Computed values

thermal ALD of CoSi on the cobalt/silicon-terminated (100) face of CoSi with Co(acac)3 in the first half-cycle and SiH4 in the second (doses: 10 Pa for 2 s then 100 Pa for 10 s, with 5 s purges, acac: acetylacetonate) was studied in a mean-field microkinetic model on rev-vdW-DF2 (worse than guessing on published processes) (remark: this model missed its lab check; the model has no sink for the precursor's carbon, so any that stays limits growth; no growth of CoSi, with solid SiC favoured; that may be false, as this functional puts deposition too far uphill), where its net areal density of Co atoms added per cycle at 300 °C equals 0.00 atoms/nm², its net areal density of Si atoms added per cycle at 300 °C equals 0.00 atoms/nm², its net areal density of Co atoms added per cycle at 400 °C equals 0.00 atoms/nm² and its net areal density of Si atoms added per cycle at 400 °C equals 0.00 atoms/nm². Within DFT (PBEsol), Ni-doped polar orthorhombic ZrO2 (Pca2₁) with Ni on 9.38% of cation sites and charge-compensating vacancies on 4.69% of O sites (stress-free, one quasi-random Zr29Ni3O61 cell) (remark: not checked against measurements) is found to have a direction-averaged optical permittivity of 5.58. Within LAK on r²SCAN geometries, an O atom (bonded to 4 In at 2.17 to 2.38 Å) in a-In2O3 (defect-free, quenched sample 3) (remark: such values missed their lab check; a learned potential made the glass) is found to have an oxygen-17 quadrupolar coupling C_Q of 2.20 MHz. Within HSE06-D3(BJ)//r²SCAN+rVV10, the etch step (*C)3Si(OH) + HBr(g) → (*C)3SiBr + H2O(g) (HBr replacing OH) on 4H-SiC(0001) with a monolayer of OH (one on each top-layer Si) (0.98 nm² cell) (remark: not checked against measurements; on the hexagonally stacked one of this polytype's two terraces) is found to have an adsorption energy of the pre-reaction complex (negative if exothermic) of -0.33 eV, a ΔE (separated reactants → separated products) of 0.32 eV, a final-state energy relative to the separated reactants (products still adsorbed) of -0.12 eV and an energy required to desorb the volatile reaction product of 0.44 eV. Within r²SCAN+rVV10, Si0.5Ge0.5(100)-(2×1) with one H per dimer atom, at an adsorbed HCl amount of 3.3 nm⁻² (1.23 nm² cell) (remark: a rebuilt layer, which a real surface needn't reach; one random arrangement of the alloy) is found to have a mean Bader charge of added Cl bonded to 1 Si of -0.77 e and a mean length of the Cl-Si bonds formed by added Cl with Si coordination number 1 of 2.052 Å. A C atom (bonded to 3 H and C; one of 2 alike) of gaseous bis(ethylcyclopentadienyl)magnesium (Mg(EtCp)2) (isolated molecule) was studied in r²SCAN+rVV10, where its C-H bond distance equals 1.09 Å and its C–C bond length equals 1.53 Å. vacant O site near the junction of GeO2 with the (001) surface of Ge (4.9 Å into the amorphous GeO2 from interface 2, at a site bonded to 2 Ge) was studied in HSE06 hybrid DFT (remark: one site in one model; one charge is only metastable; this method missed its lab check; includes rebonding), where its configuration-coordinate difference ΔQ between the 0 and -2 charge states equals 14.3 amu^½ Å. Within ωB97M-V//ωB97X-D3(BJ), the reaction ZrF3(OH)(g) → ZrF3(g) + OH(g) (remark: not checked against measurements) is found to have a bond dissociation energy at 0 K of 5.53 eV. A hydroxyl's O at an O vacancy holding two H (charge +2) in amorphous InGaZnO4 was studied in r2SCAN meta-GGA (remark: such values missed their lab check; a learned potential made the glass; some sites aren't minima in HSE06; some sites include a lasting rearrangement of the glass), where its ¹⁷O NMR quadrupolar coupling magnitude abs(C_Q), averaged over 15 sites equals 5.52 MHz, its min abs(C_Q) of ¹⁷O over 15 sites equals 3.77 MHz, its highest absolute value of C_Q(¹⁷O) across 15 sites equals 7.47 MHz, its standard deviation (1σ) of the magnitude of the ¹⁷O quadrupolar coupling constant C_Q over 15 sites equals 0.92 MHz, its 4-site mean of the magnitude of C_Q = eQV_zz/h for O-17 bound to 1 In and 1 Ga equals 5.25 MHz and its size of the quadrupole coupling C_Q of ¹⁷O (mean over the 3 sites where it's bonded to 1 In, 1 Ga and 1 Zn) equals 5.49 MHz. Within RPBE//r²SCAN+rVV10, the etch step (*O)3SnF + HF(g) + H2O(g) → (*O)2SnF2···*OH + H2O(g) (HF adding across the Sn-O back bond, with H2O as the proton's relay; Sn in place of the reacting Si atom) on single-silanol-terminated (101) surface of α-cristobalite SiO2 with a hydroxyl density of 4.9 nm⁻² (1.63 nm² cell) (remark: not checked against measurements) is found to have a combined adsorption energy E_ads of both molecules in the pre-reaction complex (negative if favourable) of -0.55 eV, a ΔE (separated reactants → separated products) of -0.39 eV, an energy of reaction for the most favourable site examined, with reactants and products at infinite separation of -0.46 eV, a final-state energy relative to the separated reactants (products still adsorbed) of -0.77 eV and an energy required to desorb the volatile reaction product of 0.39 eV. An O atom (bonded to 1 In and 2 Ga; to 2 In and 2 Ga without the defect; 2.98 Å from the defect) at interstitial H (charge -1; as H on metal; nearest metals Ga at 1.5 Å, Ga at 2.6 Å, Ga at 2.9 Å, In at 2.9 Å and In at 3.3 Å) in In-Ga-O in the amorphous phase (In:Ga at. ratio 2:1) was studied in HSE06 on r²SCAN geometries (remark: such values missed their lab check; a learned potential made the glass; usually not the lowest form at this charge; includes a lasting rearrangement of the glass), where its oxygen-17 quadrupolar coupling C_Q equals -3.95 MHz. LuNiGa4 [Cmcm] (r2SCAN structure, axes a < c < b) was studied in PBEsol + Boltzmann transport with a constant relaxation time (remark: the same calculation in r2SCAN missed its lab check on Hall coefficients for a constant mean free path; so anisotropic that a polycrystal's value can lie far from the mean), where its ordinary RH (B ∥ a, B → 0, 295 K) equals 1.34 ×10⁻¹⁰ m³/C, its ordinary Hall coefficient R0 at 295 K in a weak field parallel to b (negative for electron-like carriers) equals 2.37 ×10⁻¹⁰ m³/C, its ordinary Hall coefficient R0 in the low-field limit (T = 295 K, H ∥ c, negative for electrons) equals 0.760 ×10⁻¹⁰ m³/C and its direction-averaged ordinary low-field Hall coefficient RH at 295 K (negative for electrons) equals 1.49 ×10⁻¹⁰ m³/C. Within rev-vdW-DF2, the reaction Ni(acac)* → Ni* + acac* on Al/Ni-terminated NiAl(110) precovered with 12.8 Al per nm² (0.94 nm² cell, acac: acetylacetonate) (remark: this method missed its lab check on clean surfaces' barriers; the surface itself rearranges) is found to have a reverse reaction barrier with respect to separately adsorbed products of 0.98 eV. gaseous GeO(OH) (name: hydroxooxogermanium) was studied in ωB97M-V//ωB97X-D3(BJ), where its O(2p) character of the attached electron's orbital at the anion's equilibrium geometry equals 70 %, its Ge(4s) character of the attached electron's orbital at the anion's equilibrium geometry equals 14 %, its Ge(4p) character of the attached electron's orbital at the anion's equilibrium geometry equals 9 %, its portion of the geometry-optimised anion's extra-electron orbital falling outside the shells occupied in the free atoms equals 4 % and its r_rms of the extra electron's orbital in the relaxed anion equals 1.7 Å. Within r2SCAN meta-GGA, an O atom (bonded to 4 Ga; 3.01 Å from the defect) at interstitial H (charge -1; as H on metal; nearest metals Ga at 1.5 Å, Ga at 2.7 Å, Ga at 2.9 Å, Ga at 3.1 Å and Ga at 3.4 Å) in a-Ga2O3 (remark: not checked against measurements; a learned potential made the glass; usually not the lowest form at this charge; without the cell's charged background, about 0.2 eV higher per unit of positive charge; with the core hole its sign may differ) is found to have an O 1s binding energy shift in the initial-state approximation, relative to the O mean in the pristine film of -0.18 eV and an initial-state ΔBE(O 1s) vs. the same atom without the defect of 0.01 eV. wurtzite Al0.67Sc0.33N with Y on 16.7% of the cation sites ((0001) film at -3% biaxial strain, one quasi-random Al24Sc16Y8N48 cell) was studied in DFT-LDA (remark: the same calculation in r2SCAN+rVV10 missed its lab check), where its ε∞,⊥ equals 5.87 and its ε∞ (E ∥ c) equals 6.05. Within r2SCAN meta-GGA, O interstitial in amorphous Ga-Zn-O (Ga:Zn = 5:1) (at a site where it rests at charge 0 as a peroxide ion, with O bonded to Ga at 1.89 Å, and O bonded to Ga at 1.93 Å, Ga at 1.96 Å) (remark: a learned potential made the glass; not checked against measurements, and a related check on crystals missed; the RPA puts such levels lower in energy; one site in one model) is found to have a transition level ε(-2/0) measured down from the CBM of 1.09 eV. Within r²SCAN+rVV10, a free-standing (-101) film of 8 cation layers cut from monoclinic (P21/c) ZrO2 (in-plane lattice relaxed, with areas as cut, bare) (remark: not checked against measurements) is found to have an average nearest-neighbour bond length in cation plane 1 counted inwards from the surface (mean of upper and lower faces) of 2.046 Å, an average nearest-neighbour bond length in cation plane 2 counted inwards from the surface (mean of upper and lower faces) of 2.143 Å, an average nearest-neighbour bond length in cation plane 3 counted inwards from the surface (mean of upper and lower faces) of 2.163 Å and an average nearest-neighbour bond length in cation plane 4 counted inwards from the surface (mean of upper and lower faces) of 2.145 Å. Sc-doped anatase TiO2 with 4 Sc substituting for Ti and 2 oxygen vacancies per 8 formula units (lowest arrangement found, stress-free, space group C2/m, the ideal anatase cell's axes a ≤ b, single domain at 0 K and fixed strain) was studied in DFT (PBEsol) (remark: the same calculation in r2SCAN+rVV10 missed its lab check; the anatase cell is partly reconstructed), where its c-axis large-signal dielectric constant κ for a ±1 MV/cm field swing equals 18.0, its induced polarization along c at 1 MV/cm equals 1.50 μC/cm2 and its stored energy density U under an electric field of 1 MV/cm along c equals 0.75 J/cm³. Within r2SCAN meta-GGA, the jump of one host Si atom into a neighboring Si vacancy in Zr2Si [I4/mcm] (2.65 Å jump with fractional vector 0, 0, -0.5) (remark: not checked against measurements) is found to have a saddle-point energy relative to the initial state of 1.61 eV. NiAs-type NiBi [P63/mmc] ((11-20) top surface, current in that plane and perpendicular to [0001], single crystal with fully diffuse surfaces) was studied in r²SCAN + a Boltzmann size-effect model (remark: not checked against measurements; its bulk resistivity comes from a calculation that missed its lab check), where its square-wire resistivity at 295 K and 5 nm linewidth equals 28.0 μΩ·cm, its square-wire resistivity at 295 K and 10 nm linewidth equals 18.7 μΩ·cm and its square-wire resistivity at 295 K and 20 nm linewidth equals 13.9 μΩ·cm. Within DFT-LDA, wurtzite GaN doped with 8.33% La on the cation sites ((0001) film at +1% biaxial strain, one quasi-random Ga44La4N48 cell, single domain) (remark: the same calculation in r2SCAN+rVV10 missed its lab check) is found to have a piezoelectric strain coefficient d33,f of a clamped thin film, normal to the film plane of 3.42 pm/V. the reaction SeO(OH)2(g) → SeO(OH)(g) + OH(g) was studied in PBE0-D3(BJ)//ωB97X-D3(BJ) (remark: not checked against measurements), where its bond dissociation energy at 0 K equals 2.76 eV. Within r²SCAN+rVV10, a gain peak (mostly the symmetric Ge-H stretch of GeH3 bonded to Si) in the infrared difference spectrum (after less before, reacting groups only, field normal to the surface, 20 cm-1 line width) of the step GeH4(g) → GeH3* + H* (at two neighbouring top atoms (bare Si and bare Si)) on otherwise H-terminated Si(111) (1.2 nm² cell) (remark: the product may have lower forms) is found to have a vibrational frequency in the harmonic approximation of 2121 1/cm. The reaction O-H* + AsH3 → O-AsH2* + H2 on a-HfO2 (6.7 OH/nm²) (1.19 nm² cell, gas at 10 Pa) was studied in transition-state theory on HSE06-D3(BJ)//r²SCAN+rVV10 (remark: r2SCAN+rVV10 missed its lab check on sticking probabilities; a lower path may exist; one patch of a glass that a learned potential made; with estimated vibrations), where its log10(r_net / s⁻¹) per site at 150 °C, competing reactions neglected equals -19.8, its log10(r_net / s⁻¹) per site at 250 °C, competing reactions neglected equals -15.8, its log10(r_net / s⁻¹) per site at 350 °C, competing reactions neglected equals -13.1 and its log10(r_net / s⁻¹) per site at 450 °C, competing reactions neglected equals -11.1. Within transition-state theory on HSE06-D3(BJ)//r²SCAN+rVV10, the reaction WCl5 → WCl5* (in which the surface's Si-N bond parts) on amorphous Si3N4 with 4.3 NH2 and 4.3 NH per nm² (1.16 nm² cell, gas at 10 Pa) (remark: r2SCAN+rVV10 missed its lab check on sticking probabilities; includes a surface proton's move; its edge-sharing tetrahedra may be unusually reactive; one patch of a glass that a learned potential made; the slab has a lower form; with estimated vibrations) is found to have a log10 of the forward rate constant from the adsorbed state (s⁻¹) at 250 °C of 0.9. One impact of a neutral 6.8 eV Xe atom on bare Pt(111) (incident at 45° from the normal, on a line that passes 1.40 Å from Pt at the top and 1.12 Å from Pt at the top, slab at 0 K, depths below the host's highest atom, negative above it) was studied in r²SCAN molecular dynamics (remark: one trajectory, not a mean), where its projectile depth after 128.4 fs equals -1.78 Å, its projectile depth after 134.2 fs equals -1.76 Å, its projectile depth after 191.9 fs equals -2.19 Å, its projectile depth after 246.3 fs equals -2.92 Å, its projectile depth after 300.4 fs equals -3.69 Å and its projectile depth after 354.9 fs equals -4.45 Å. wurtzite AlN doped with 16.7% Y on the cation sites ((0001) film at +3% biaxial strain, one quasi-random Al40Y8N48 cell, single domain) was studied in r2SCAN meta-GGA (remark: not checked against measurements), where its elastic tensor component C11 equals 280 GPa, its elastic tensor component C12 equals 106 GPa, its elastic tensor component C13 equals 107 GPa, its elastic tensor component C33 equals 241 GPa and its elastic tensor component C44 equals 110 GPa. A nitrogen-on-gallium antisite defect in gallium nitride (net spin 1 μB at charge +3 and 0 μB at charge +2) was studied in DD-r²SCAN (remark: such values missed their lab check), where its relaxation energy in charge state +3, from the equilibrium geometry of charge state +2 equals 0.70 eV, its Huang–Rhys factor for lattice relaxation after the charge-state change +2 → +3, evaluated in charge state +3 equals 17, its effective mode energy in charge state +3, one-dimensional +3/+2 configuration coordinate equals 35 meV, its relaxation energy in charge state +2, from the equilibrium geometry of charge state +3 equals 0.73 eV, its Huang–Rhys factor for lattice relaxation after the charge-state change +3 → +2, evaluated in charge state +2 equals 17 and its effective mode energy in charge state +2, one-dimensional +3/+2 configuration coordinate equals 37 meV. Within r²SCAN+rVV10, the reaction O-H* + Hf(OtBu)4 → O-Hf(OtBu)3* + tBuOH (first ligand exchange) on hydroxylated (0001) surface of α-Al2O3 with a bridging OH density of 15.3 nm⁻² (1.37 nm² cell) (remark: crowded by its periodic images) is found to have a ZPE shift of the forward reaction barrier, from the adsorbed state of -0.11 eV and a zero-point vibrational contribution to the energy of the activated complex, relative to the separated reactants of -0.16 eV. Within r²SCAN+rVV10//rev-vdW-DF2, the H-transfer step from adsorbed MoHCl4 to the Mo(110) surface, MoHCl4* → MoCl4* + H* (remark: this method puts whole depositions too far uphill) is found to have a reaction energy for separately adsorbed reactants and products of -1.16 eV. gaseous InCl3(thf)⁺ (doublet, cation of: trichloro(tetrahydrofuran)indium) was studied in ωB97X-D3(BJ), where its ∠(Cl–In–O)_max equals 108 deg.